Task: estimate the PBEsol result for Br2F3Tl5 (C2/m, #12).
Answer: bulk modulus B0 14 GPa